{"compound": "Cu2O(SeO3)2", "space_group": "Pba2, No. 32", "method": "r2SCAN+rVV10", "exfoliation energy [meV/Å²]": 36.8, "exfoliation energy [meV/atom]": 121, "layer step in vacuum level [eV]": 1.92, "layer thickness between outermost nuclei [Å]": 2.39, "layer spacing in the crystal [Å]": 3.70}
{"compound": "X2-Y2SiO5", "system": "oxygen self-interstitial (O_i), Δμ at the growth limit of lowest defect ΔHf", "method": "r2SCAN with HSE06 band edges", "remark": "further charges may be stable", "formation energy with Fermi level in mid gap [eV]": 1.54}
{"compound": "Sr6CaSn(BO3)6", "space_group": "R-3, No. 148", "system": "(11-20) surface plane, top layer O, then a half-occupied layer of Sr and Sr, from the bulk band edges", "method": "r²SCAN", "electron affinity [eV]": -0.33}
{"compound": "SrRuO3", "space_group": "R-3c, No. 167", "system": "(10-11) surface plane, top layer a half-occupied layer of Ru, then O", "method": "r²SCAN", "tensile surface stress averaged over directions [N/m]": -2.3}
{"compound": "cuprite Cu2O", "system": "hafnium interstitial migration, 2+ charge state", "method": "r²SCAN", "remark": "At the lowest form or the saddle a carrier is only weakly bound, and spreads over much of the supercell; The lowest form's or the saddle's largest moves, in the smaller cell and then in HSE06, add up to over 0.8 Å, so HSE06's value is less sure; At the highest saddle the closed shell isn't the lowest electronic state", "migration barrier (in all three dimensions) [eV]": 0.61}
{"compound": "α-MoO3", "space_group": "Pnma", "system": "neutral O vacancy, site 4c at 0.09 0.25 0.52, O-rich", "method": "r2SCAN+rVV10", "defect formation energy [eV]": 2.82}
{"compound": "LuCuO3", "space_group": "Pnma, No. 62", "system": "neutral lutetium vacancy (V_Lu), Lu-rich chemical potentials", "method": "r²SCAN", "unrelaxed formation energy [eV]": 14.87, "change of net moment [μB]": 1}
{"compound": "rock-salt YSb", "space_group": "Fm-3m, No. 225", "system": "(111) surface plane, top layer a half-occupied layer of Y, then Sb", "method": "r2SCAN+rVV10", "surface energy [J/m²]": 1.62}
{"compound": "BiMg2O2(PO4)", "space_group": "Pnma, No. 62", "system": "aluminum replacing magnesium (Al_Mg), Wyckoff site 4c, atomic coordinates 0.4, 0.25, 0.19", "method": "r2SCAN with HSE06 band edges", "remark": "further charges may be stable", "emission width at 300 K (hole capture at charge 0) [eV]": 0.70}
{"compound": "57R-SiC", "system": "(01-12) surface plane, top layer SiC (out of Si3C3), then SiC (out of Si4C4), a half-occupied layer of Si4C4, Si4C4, Si3C3 (out of Si4C4) and Si3C3", "method": "r²SCAN", "work function [eV]": 5.08, "observed": "SiC (phase not stated): work function 4.4 eV"}
{"compound": "hexagonal MnNiGe", "space_group": "P63/mmc", "system": "(0001) surface, ending in half a plane of Mn over NiGe", "method": "r²SCAN", "tensile surface stress averaged over directions [N/m]": 1.9}
{"compound": "chalcopyrite ZnGeAs2", "space_group": "I-42d, No. 122", "system": "arsenic-on-zinc antisite (As_Zn)", "method": "r2SCAN with HSE06 band edges", "remark": "further charges may be stable", "unpaired electrons (charge +2)": 1, "unpaired electrons (charge +1)": 0.00, "unpaired electrons (charge -1)": 0.00}
{"compound": "AgCuCdSiS4", "space_group": "I-4, No. 82", "system": "phosphorus replacing silicon (P_Si)", "method": "r2SCAN with HSE06 band edges", "remark": "further charges may be stable", "transition level above valence band (+1/-1) [eV]": 1.87, "transition level below conduction band (+1/-1) [eV]": 0.25}
{"compound": "Li₂PdO₂", "space_group": "#71", "system": "thulium substitutional on palladium", "method": "r2SCAN with HSE06 band edges", "remark": "further charges may be stable; 4f levels left out", "transition level above valence band (+1/0) [eV]": 2.11, "transition level below conduction band (+1/0) [eV]": 1.08}
{"compound": "orthorhombic perovskite CsCaI3", "system": "(001) surface plane, top layer 2 I, then I", "method": "r2SCAN+rVV10", "filled surface states above valence top [eV]": 0.34, "tensile surface stress averaged over directions [N/m]": 0.1}
{"compound": "Co1.5Ni1.5V2O8", "space_group": "Cmce, No. 64", "system": "substitutionally disordered alloy", "method": "r2SCAN+U", "mean nearest neighbour distances (Ni–O) [Å]": 2.06, "mean nearest neighbour distances (Co–O) [Å]": 2.09}